Calculated properties

LDA run on RhPdAs (space group P4/nmm) finished: volume = 14.8 Å³/atom
AM05 run on SnTe2 (space group Pa-3) finished: volume = 35.4 Å³/atom
HSE06 run on HfIrSi (space group P-62m) finished: theoretical band gap = 0.00 eV; vs experiment: HfIrSi (C37 (Co2Si type), Pnma): band gap = 0 eV (a metal, no gap)
CHGNet 0.3.0+D3(BJ) (machine-learned potential) run on InBiSb2O8 (space group I-4) finished: volume = 12.6 Å³/atom
SOGGA run on Ga7N3P3As (space group Imm2) (remark: doubtful: it includes the strain energy of another functional's geometry) finished: energy of formation = -0.25 eV/atom
mBJ run on Pb5TaSb3O15 (space group P3m1) finished: hole mass (harmonic mean over directions) = 5.880 m_e
PET-OMat-S (machine-learned potential) run on Mg4HfZrFe2Rh8 (space group I4/mmm) finished: energy of formation = -0.54 eV/atom
PBEsol run on Rh2Cu2Zn (space group R-3m) finished: bulk modulus = 194 GPa
BLYP+D3 run on InAl4PSb4 (space group I-4), at 1 GPa finished: theoretical smallest direct gap = 1.172 eV
r²SCAN run on Ta3FePt (space group Cmme) finished: density = 16.13 g/cm³, mean distance to the nearest neighbour = 2.651 Å, lattice constant a = 4.625 Å, lattice constant b = 15.40 Å, lattice constant c = 9.179 Å, mean distance from the Pt site to its 9 nearest neighbours = 2.770 Å
PET-OMat-S (machine-learned potential) run on Ag2CuSn (space group P3m1) finished: elastic constant C44 = 10.58 GPa, Poisson's ratio (Hill average) = 0.439, longitudinal speed of sound in a polycrystal = 3.139 km/s, transverse speed of sound in a polycrystal = 1.037 km/s, elastic Debye temperature = 132.6 K
EAM (force field) run on TaW2Mo8 (space group C2/m) finished: shear modulus (Hill average) = 123.8 GPa, Young's modulus (Hill average) = 323.5 GPa, Poisson's ratio (Hill average) = 0.307, longitudinal speed of sound in a polycrystal = 5.963 km/s, transverse speed of sound in a polycrystal = 3.146 km/s, elastic Debye temperature = 416.5 K
PBEsol run on TiNb11 (space group Cmmm), -1% [100] uniaxial strain finished: density of states within about 0.4 eV of the Fermi level = 1.440 states/eV per atom
PBEsol run on wurtzite AlP (space group P6_3mc), biaxially strained by -2.25% in the (0001) plane, cell otherwise fixed (remark: doubtful) finished: mean electron mass = 0.31 m_e
PBEsol run on Hf2SSeTe2 (space group Pmm2), P = 2 GPa finished: volume = 26.2 Å³/atom
HSE06+D3(BJ) run on Hf2ZrNbS8 (space group P3m1), +0.8% uniaxial strain along [1-100] (remark: doubtful: the run may have ended in a false, metastable or unconverged electronic or spin state) finished: density of states within about 0.4 eV of the Fermi level = 0.146 states/eV per atom
r²SCAN run on AgInSn5 (space group P4/mmm) finished: theoretical band gap = 0.00 eV
LDA run on Cs2MgSi (space group Cmcm) finished: theoretical band gap = 0.25 eV
r²SCAN run on FeNi2Se4 (space group C2/m), parallel magnetic moments (remark: doubtful: it relaxed to a cell whose proportions differ from the given one's by over 8%) finished: volume = 17.8 Å³/atom
optPBE-vdW run on zinc-blende BeS, (111) in-plane biaxial strain of +0.75% finished: hole mass (harmonic mean over directions) = 0.512 m_e, energy relative to the unstrained cell = 1.091 meV/atom, mean in-plane stress, positive in tension = 1.639 GPa
MVS run on Sc3Ti3FeBiSb (space group P-62m) finished: net moment = 0.33 μB/atom
PBEsol run on Pb2SnSi3C6 (space group P1) finished: density of states within about 0.4 eV of the Fermi level = 0.154 states/eV per atom
PBEsol run on VCo2Ga (space group P4/mmm), P4/mmm ordering, 33% unlike pairs (remark: doubtful) finished: energy relative to the Fm-3m order = 68.92 meV/atom
HSE06 run on Ti5Ga (space group Cmmm) (remark: without LO-TO splitting) finished: top optical phonon = 275 cm-1